Computed values

| crystal | symmetry | method | distance to the next valence band [eV] |
|---|---|---|---|
| KGa3 | I-4m2 | r2SCAN | 0.30 |
| Na2YAcS4 | P2/m | r²SCAN+rVV10 | 0.00 |